formula	symmetry	case	theory	result	lab value
Al₃SSe₂	P3m1	at 3 GPa	rev-vdW-DF2	Hill-averaged shear modulus GH 27.82 GPa; E_VRH 70.98 GPa; elastic tensor component C11 114.2 GPa; elastic tensor component C12 36.93 GPa; elastic tensor component C13 26.28 GPa	-
Ga2Al4N3P3	P3m1	-	PET-MAD-S 1.6 (machine-learned potential)	Hill-averaged shear modulus GH 65.90 GPa; E_VRH 167.5 GPa; elastic tensor component C11 203.1 GPa; elastic tensor component C12 63.67 GPa; elastic tensor component C13 82.48 GPa; elastic tensor component C33 242.5 GPa	-
Co₃Ru₇	P6̄m2	-	PET-OMat-S (machine-learned potential)	Hill-averaged shear modulus GH 148.9 GPa; E_VRH 371.9 GPa; elastic tensor component C11 456.4 GPa; elastic tensor component C12 140.3 GPa; elastic tensor component C13 135.7 GPa; elastic tensor component C33 483.8 GPa	-
AlCo2Cu4	P1	-	EAM (force field)	Hill-averaged shear modulus GH 33.91 GPa; E_VRH 90.34 GPa; polycrystalline Poisson's ratio ν (Hill average) 0.332; longitudinal sound velocity vl (polycrystalline) 4.178 km s⁻¹; polycrystalline transverse sound velocity 2.095 km s⁻¹; elastic-constant Debye temperature TD 303.4 K	-
silver gallium disulfide (AgGaS₂)	P3m1	on the lattice of AgAlS2	r2SCAN meta-GGA	Hill-averaged shear modulus GH 26.39 GPa; E_VRH 72.29 GPa; elastic tensor component C11 136.1 GPa; elastic tensor component C12 66.72 GPa; elastic tensor component C13 57.88 GPa	unstrained AgGaS2 (I-42d): shear modulus 19 GPa, Young's modulus 52 GPa
Cr₄Nb₅W	P4/mmm	-	PET-OMat-S (machine-learned potential)	Hill-averaged shear modulus GH 41.71 GPa; E_VRH 117.2 GPa; elastic tensor component C11 320.2 GPa; elastic tensor component C12 142.1 GPa; elastic tensor component C13 146.4 GPa; elastic tensor component C33 326.9 GPa	-
Al₃MoRu₄	Cmmm	Cmmm order with 42% unlike pairs	PET-MAD-S 1.6 (machine-learned potential)	Hill-averaged shear modulus GH 107.4 GPa; E_VRH 275.0 GPa; highest Γ-point phonon frequency of the simulation cell 368.8 1/cm; relative energy E_rel (reference: I4/mmm ordering) 13.29 meV atom⁻¹; polycrystalline Poisson's ratio ν (Hill average) 0.280; longitudinal sound velocity vl (polycrystalline) 6.315 km s⁻¹	-
Co₄Fe₅Pd	P4/mmm	-	MACE-MPA-0 (machine-learned potential)	Hill-averaged shear modulus GH 81.30 GPa; E_VRH 213.7 GPa; elastic tensor component C11 264.5 GPa; elastic tensor component C12 138.8 GPa; elastic tensor component C13 170.1 GPa; elastic tensor component C33 236.6 GPa	-
CMo₂Zn	R3̄m	-	SevenNet-0 (machine-learned potential)	Hill-averaged shear modulus GH 59.98 GPa; E_VRH 161.8 GPa; elastic tensor component C11 286.1 GPa; elastic tensor component C12 129.8 GPa; elastic tensor component C13 125.4 GPa; elastic tensor component C33 266.5 GPa	-
nickel ditelluride (NiTe₂)	Pa3̄	-	DFT (PBEsol)	Hill-averaged shear modulus GH 40.83 GPa; E_VRH 107.0 GPa; elastic tensor component C11 155.0 GPa; elastic tensor component C12 62.97 GPa; elastic tensor component C44 37.71 GPa; polycrystalline Poisson's ratio ν (Hill average) 0.310	-
Ca4Al2Ge2AsP	Pm	-	MACE-MPA-0 (machine-learned potential)	Hill-averaged shear modulus GH 22.58 GPa; E_VRH 58.22 GPa; polycrystalline Poisson's ratio ν (Hill average) 0.289; longitudinal sound velocity vl (polycrystalline) 4.905 km s⁻¹; polycrystalline transverse sound velocity 2.671 km s⁻¹; elastic-constant Debye temperature TD 305.7 K	-
AlCrLa₂O₆	P4/mmm	on the lattice of Ac2CrAlO6	CHGNet 0.3.0 (machine-learned potential)	Hill-averaged shear modulus GH 68.01 GPa; E_VRH 177.4 GPa; elastic tensor component C11 249.2 GPa; elastic tensor component C12 97.80 GPa; elastic tensor component C13 108.7 GPa; elastic tensor component C33 231.3 GPa	-